Computed values

We ran r²SCAN on Cu5LaSi (space group C2/m) (no spin) and found that its density is 7.34 g/cm^3, its E_coh is 4.23 eV atom⁻¹ and its D(EF) is 0.447 per eV per atom.
We ran r²SCAN+rVV10 on Sn2ZnCdSb4 (space group P-42c) and found that its density is 5.73 g/cm^3, its decomposition energy ΔEd (compound minus competing phases) is 6 meV atom⁻¹, its E_coh is 2.70 eV atom⁻¹ and its D(EF) is 0.02 per eV per atom.
When Cd2MgAs2 (space group P-3m1) is calculated with r²SCAN+rVV10, the density is 6.03 g/cm^3, the decomposition energy ΔEd (compound minus competing phases) is 24 meV atom⁻¹ and the E_coh is 2.46 eV atom⁻¹.
When Mg3SbP (space group R3c) is calculated with r²SCAN, the density is 3.20 g/cm^3, the decomposition energy ΔEd (compound minus competing phases) is 63 meV atom⁻¹ and the E_coh is 2.82 eV atom⁻¹.
When Y2Sr2Se5 (space group Pbam) is calculated with r²SCAN, the density is 4.73 g/cm^3, the decomposition energy ΔEd (compound minus competing phases) is 29 meV atom⁻¹ and the E_coh is 4.99 eV atom⁻¹.
We ran GGA-PBEsol on Mg5Nb3O12 (space group R3c) and found that its density is 4.53 g/cm^3 and its D(EF) is 0.14 per eV per atom.
When ScAlSe3 (space group C2/m) is calculated with r²SCAN+rVV10, the density is 4.09 g/cm^3 and the E_coh is 4.67 eV atom⁻¹.
When RhMnGdSrO6 (space group P21) is calculated with r²SCAN+U, the density is 7.19 g/cm^3 and the decomposition energy ΔEd (compound minus competing phases) is 32 meV atom⁻¹.
We ran r²SCAN on Ni2TcB2 (space group C2/m) and found that its density is 8.56 g/cm^3, its E_coh is 5.86 eV atom⁻¹ and its D(EF) is 0.539 per eV per atom.
When Mn6CdLi7S7Br7 (space group P2/m) is calculated with r²SCAN+U+rVV10, the density is 3.96 g/cm^3 and the decomposition energy ΔEd (compound minus competing phases) is 100 meV atom⁻¹.
When Co2FeB (space group Pnma) is calculated with revTPSS, the density is 8.31 g/cm^3 and the D(EF) is 0.96 per eV per atom.
We ran r²SCAN on CoSr2Se4 (space group P21/c) and found that its density is 4.96 g/cm^3, its E_coh is 4.02 eV atom⁻¹ and its D(EF) is 0.194 per eV per atom.